Computed values

SiMeCl3 adsorbed on bare RuAl(110), molecular adsorption, coverage 1.00 nm⁻²; r2SCAN+rVV10 (remark: this method missed its lab check; at best metastable, as a reacted form is lower in r2SCAN+rVV10); Ead (negative values indicate attraction to the surface) -0.94 eV
CHCCHCHCO adsorbed on Mo(110); r2SCAN+rVV10//rev-vdW-DF2 (remark: the same calculation in rev-vdW-DF2 missed its lab check); formation energy (gas-phase references: CH4, H2O, H2) 3.47 eV
amorphous InGaZnO4 of low density (4.75 g/cm³), Ga atom (bonded to 4 O at 1.82 to 1.87 Å) (the lower in coupling of 2 such), defect-free, quenched sample 3; HSE06 on r2SCAN geometries (remark: such values missed their lab check; a learned potential made the glass); nuclear quadrupole coupling constant C_Q of ⁷¹Ga 9.1 MHz
otherwise hydrogen-covered germanium (001)-(2×1) surface, reaction SiHCl3(g) → SiHCl2* + Cl* (dissociative adsorption) at the two atoms of one dimer (bare Ge and bare Ge), periodic surface cell, 2.56 nm²; r2SCAN+rVV10 (remark: this method missed its lab check on barriers); activation barrier relative to the adsorbed state 0.35 eV; apparent activation energy (TS relative to the separated reactants) -0.03 eV; reverse reaction barrier 1.62 eV; overall activation energy, largest rise from any state to a later one 0.35 eV
PCl3 adsorbate on the clean (0001) surface of ruthenium, coverage 0.99 per nm², reacted: split into P (on Ru) and 3 × Cl (on Ru), 3 P-Cl bonds opened; vdW-DF2 (remark: the same calculation in r2SCAN+rVV10 missed its lab check; other products may be lower); reactive adsorption energy E_ads vs. gas-phase adsorbate (more negative = stronger binding) -5.49 eV
CaNi2Si (P63/mmc), averaged over orientations, single crystal with fully diffuse surfaces; PBEsol + a Boltzmann size-effect model (remark: not checked against measurements; its bulk resistivity comes from a calculation that missed its lab check); film resistivity ρ at t = 5 nm, T = 295 K 34.7 μΩ cm; film resistivity ρ at t = 10 nm, T = 295 K 26.1 μΩ cm; film resistivity ρ at t = 20 nm, T = 295 K 21.5 μΩ cm; film resistivity ρ at t = 50 nm, T = 295 K 18.8 μΩ cm
adsorbate-free Cu (111) facet, Cl atom (bonded to Sb, and to Cu of the surface; one of 2 alike) of intact adsorbed SbCl3, θ = 1.14 nm⁻²; r2SCAN+rVV10 (remark: at best metastable, as a reacted form is lower); bonded Cl–Sb distance 2.45 Å; chlorine–copper bond distance to the surface 2.55 Å; perpendicular height above the outermost heavy atom of the adsorbate-free substrate 2.6 Å
dissociation of adsorbed CH2NH into CH2N* and H* on Si-terminated NiSi2(111); harmonic transition-state theory on r2SCAN+rVV10//rev-vdW-DF2 (remark: the same calculation in rev-vdW-DF2 missed its lab check on barriers); log10 k_fwd (s⁻¹) at 200 °C 2.7; log10 k_fwd (s⁻¹) at 300 °C 4.5; log10 k_fwd (s⁻¹) at 400 °C 5.7; common logarithm of the rate constant of the back reaction in s⁻¹ per site, at 300 °C and unit coverages 4.3; common logarithm of the reaction probability per molecule striking the surface from the gas at 300 °C -0.2
Ca1 P2 Rh2 (I4/mmm), relaxed using the r2SCAN functional; LAK + Boltzmann transport with a constant relaxation time (remark: the same calculation in r2SCAN missed its lab check on Hall coefficients for a constant mean free path; so anisotropic that a polycrystal's value can lie far from the mean); ordinary Hall coefficient for B ∥ a and ωcτ ≪ 1 at 295 K (RH < 0 for electrons) 0.279 ×10⁻¹⁰ m³/C; RH (ordinary, B → 0, B ∥ c, T = 295 K, negative if electron-like) 3.38 ×10⁻¹⁰ m³/C; orientation-averaged normal Hall coefficient at 295 K (low field, negative for n-type conduction) 1.31 ×10⁻¹⁰ m³/C
antipolar orthorhombic (Pbca) ZrO2 with Al on 6.25% of the cation sites and F on 3.12% of the anion sites, stress-free, one quasi-random Zr30Al2O62F2 cell; HSE06 on r2SCAN+rVV10 geometries (remark: not checked against measurements); energy relative to the polar orthorhombic Pca2_1 phase 15.5 meV per formula unit
interstitial O in amorphous In-Ga oxide (In:Ga = 2:1), at a site where it rests at charge 0 as a peroxide ion, with O bonded to In at 2.15 Å, In at 2.15 Å, and O bonded to Ga at 1.93 Å, In at 2.30 Å; HSE06 (relaxed in HSE06) (remark: a learned potential made the glass; not checked against measurements, and a related check on crystals missed; one site in one model); trap depth Ec − Et (0/-1) -0.02 eV; trap depth Ec − Et (-1/-2) 1.10 eV; trap level Et − Ev (0/-2) 2.04 eV; acceptor ionization energy (0/-1) 2.60 eV; trap level Et − Ev (-1/-2) 1.49 eV
the gas-phase dissociative ionization e⁻ + RhBr(CO)2 → RhBr(CO)⁺ + CO + 2 e⁻; B2GP-PLYP-D3(BJ)//ωB97X-D3(BJ) (remark: not checked against measurements); thermochemical threshold at 0 K 11.14 eV